formula  case  theory  Co–C distance of the forming or breaking bond in the activated complex [Å]  Co–Ru distance of the forming or breaking bond in the activated complex [Å]  C–Ru distance of the forming or breaking bond in the activated complex [Å]
clean ruthenium (0001) surface  reaction CoCp(CO)2 → Co(C5H5)(CO)* + CO* (CoCp(CO)2 = dicarbonyl(cyclopentadienyl)cobalt) at a full inhibitor layer of aniline (bound by aniline → C6H6N* + ½ H2; 1.9 per nm²), 1.57 nm² surface unit cell  r²SCAN+rVV10  2.05  2.55  2.03